DFT results

| Crystal | Case | Method | Remark | Result |
|---|---|---|---|---|
| conversion of CH3C(O)OOH and SiF3(GeH3) to CH3COOH and SiF3(OGeH3) in an aqueous medium | 1 M undissociated species in pure water, implicit solvent only | ωB97M-V/SMD//B3LYP-D4 | checked against only a few measurements | Gibbs free energy change for the reaction at 25 °C -471.3 kJ mol⁻¹; change in electronic energy on reaction -478.1 kJ mol⁻¹ |
| formation of Ga(OH)3(H2O) and Sn(OH)4 from H2O and Sn(OH)3(OGa(OH)2(H2O)) in an aqueous medium | 1 M undissociated species in pure water, implicit solvent only | ωB97M-V/SMD//B3LYP-D4 | checked against only a few measurements | Gibbs free energy change for the reaction at 25 °C -2.6 kJ mol⁻¹; change in electronic energy on reaction 31.8 kJ mol⁻¹ |
| reaction H2O2 + Al(OH)2(OAlF2(H2O))(H2O) → AlF2(OOH)(H2O) + Al(OH)3(H2O) in water | 1 M undissociated species in pure water, implicit solvent only | r2SCAN-D4/SMD//B3LYP-D4 | checked against only a few measurements | Gibbs free energy change for the reaction at 25 °C 58.9 kJ mol⁻¹ |
| the aqueous reaction HF + SiH2F(GeH3) → SiHF2(GeH3) + H2 | undissociated molecules at 1 mol/L in pure water, no explicit solvent | ωB97M-V/SMD//B3LYP-D4 | checked against only a few measurements; the continuum hydrates HF too weakly | Gibbs free energy change for the reaction at 25 °C -110.1 kJ mol⁻¹; change in electronic energy on reaction -106.1 kJ mol⁻¹ |
| the aqueous reaction H2O + GeCl2(OH)(OGeH3) → GeH3(OH) + GeCl2(OH)2 | undissociated molecules at 1 mol/L in pure water, no explicit solvent | r2SCAN-D4/SMD//B3LYP-D4 | checked against only a few measurements | Gibbs free energy change for the reaction at 25 °C -2.5 kJ mol⁻¹ |
| formation of P(O)(OH)2(OGa(OH)2(H2O)) and Sn(OH)4 from H3PO4 and Sn(OH)3(OGa(OH)2(H2O)) in water | 1 M undissociated species in pure water, implicit solvent only | PBE0-D3(BJ)/SMD//B3LYP-D4 | checked against only a few measurements | Gibbs free energy change for the reaction at 25 °C -38.3 kJ mol⁻¹ |
| reaction HCl + Al(OH)2(OAlF2(H2O))(H2O) → AlF2Cl(H2O) + Al(OH)3(H2O) in water | 1 M undissociated species in pure water, implicit solvent only | r2SCAN-D4/SMD//B3LYP-D4 | checked against only a few measurements | Gibbs free energy change for the reaction at 25 °C 10.9 kJ mol⁻¹ |
| conversion of Br2 and SiH2(SiH3)2 to SiH3Br and SiH2Br(SiH3) in an aqueous medium | 1 M undissociated species in pure water, implicit solvent only | r2SCAN-D4/SMD//B3LYP-D4 | checked against only a few measurements | Gibbs free energy change for the reaction at 25 °C -264.9 kJ mol⁻¹ |